With HSEsol, we obtain for Be2ZnTe3 in Cc, no. 9 an ε_∞ of 7.11, a lowest zone-center optical phonon frequency of 59 cm^-1 and a highest optical phonon frequency for q → 0 including the nonanalytic term of 496 cm^-1.